Computed values

r²SCAN + T-matrix and Boltzmann transport predicts that Ni in an interstitial position in α-gallia in R-3c, #167 (charge +2, 2 unpaired electrons, no free-carrier scattering, 1e20 defects/cm³, 300 K, relaxation-time approximation) (remark: this method missed its lab check on dopants that give free carriers; the defect's scattering is probably a little low; leaves out scattering by the defect's spin or reorientation) has a phonon frequency (below which 50% of the heat is carried) of 2.3 THz and a phonon mean free path (below which 50% of the heat is carried) of 70 nm.